Simulation summary

| crystal | space group | functional | remark | result |
|---|---|---|---|---|
| NbRuCN | P3m1 | MACE-MPA-0 (machine-learned potential) | - | elastic stiffness c11 199.4 GPa; elastic stiffness c12 94.04 GPa; elastic stiffness c13 88.80 GPa; elastic stiffness c33 257.9 GPa; elastic stiffness c44 -113.7 GPa |
| A-type Sc₂O₃ | - | DFT-PBE | doubtful: the cell is unstable against strain in DFT | elastic stiffness c11 278.5 GPa; elastic stiffness c12 158.4 GPa; elastic stiffness c13 121.2 GPa; elastic stiffness c33 193.4 GPa; elastic stiffness c44 85.93 GPa |
| PtCdSe₂ | P-3m1, no. 164 | SevenNet-0 (machine-learned potential) | - | elastic stiffness c11 44.20 GPa; elastic stiffness c12 25.58 GPa; elastic stiffness c13 13.85 GPa; elastic stiffness c33 13.68 GPa; elastic stiffness c44 -2.85 GPa; maximum zone-centre vibrational frequency of the computational cell 179.6 cm⁻¹ |
| CuPtWTi | P4mm, no. 99 | PET-OMat-S (machine-learned potential) | - | elastic stiffness c11 175.2 GPa; elastic stiffness c12 239.2 GPa; elastic stiffness c13 174.9 GPa; elastic stiffness c33 277.2 GPa; elastic stiffness c44 74.68 GPa |